r2SCAN+rVV10 run on orthorhombic Au4S [Cmme, orthorhombic] finished: volume = 21.0 Å³ per atom
PBEsol+DMFT at 600 K with a fixed double counting run on orthorhombic La2MnCo17Ge4Si4 [Fmmm, orthorhombic], double counting: fixed, bands: pbesol, kelvin: 600 finished: magnetic ions' share of the states at the poorer edge of the gap by DMFT, taken as 0 if there is no gap or a wide band sets it = 0.00 %
r²SCAN run on Ga2V2S5 [R3m] finished: magnetic moment = 0.00 μB per atom
r²SCAN run on LuReN3 [Pnma], (100) surface finished: work function = 4.24 eV
r²SCAN run on Sr2MgAlN3 [Pc] finished: volume = 14.9 Å³ per atom
r²SCAN run on orthorhombic ZrSnGe [Cmcm, orthorhombic] finished: formation energy = -0.49 eV per atom
spin-polarised G₀W₀@HSE06 run on triclinic Cu2ZnMn(AsO4)2 [P1, triclinic] finished: margin from the conduction edge up to the lowest empty d level by G0W0 from HSE06 = 3.67 eV
r2SCAN+rVV10 run on Al2HfS5 [C2/m] finished: calculated least direct gap = 1.98 eV
PBEsol run on tetragonal CaYFe4Si4 [P4/mmm, tetragonal] finished: bulk modulus = 133 GPa
r2SCAN, for one domain at 0 K run on cubic LaPdSb [F-43m, cubic] finished: size of the longitudinal piezoelectric coefficient d along c = 0.0 pC/N
r2SCAN+D4 run on Li2Bi4Se7 [R-3m] finished: volume = 26.8 Å³ per atom
rev-vdW-DF2 run on rhombohedral Sc2AsTe2 [R-3m, rhombohedral] finished: formation energy = -1.13 eV per atom
r²SCAN run on triclinic FeTa3N6 [P-1, triclinic] finished: density = 9.16 g/cm³, energy above competing phases = 60 meV/atom, cohesive energy = 6.72 eV/atom
r2SCAN+rVV10 run on triclinic AuRe3Se4 [P-1, triclinic] finished: shear modulus = 28 GPa, Young's modulus = 71 GPa
G₀W₀@HSE06 with spin-orbit coupling run on hexagonal Ge2Sb2Te5, start: HSE06 finished: margin of the class by G0W0 = 0.19 eV, inversion energy by G0W0 (negative if inverted) = -0.19 eV
r²SCAN run on tetragonal Cr8B [I4/mmm, tetragonal] finished: volume = 12.6 Å³ per atom
r2SCAN+rVV10 run on triclinic Hf2TeO6 [P-1, triclinic] finished: density = 8.59 g/cm³, energy above competing phases = 24 meV/atom, cohesive energy = 6.60 eV/atom
r²SCAN run on orthorhombic CsK2LiGe3Si [Pnma, orthorhombic], (001) surface plane finished: ionization energy = 2.36 eV
r2SCAN+rVV10 run on BaMgSn2Se6 [P212121] finished: calculated band gap = 1.59 eV
r²SCAN run on Mn4RuIr2Ga [I-4m2] finished: magnetic moment = 0.00 μB per atom
r2SCAN+U run on monoclinic WO2 finished: largest atomic moment = 0.64 μB, magnetisation = 0.00 T, lead of parallel spins over the best other order = -169 meV per magnetic atom
r²SCAN run on tetragonal Mn4OsIr2Ga [I-4m2, tetragonal], (112) surface plane finished: work function = 4.36 eV
PBEsol run on hexagonal Zr3O [P6/mmm, hexagonal], (22-41) surface plane finished: work function = 3.15 eV
r2SCANh run on orthorhombic Li2FeF4 [Pbam, orthorhombic] finished: volume = 10.6 Å³ per atom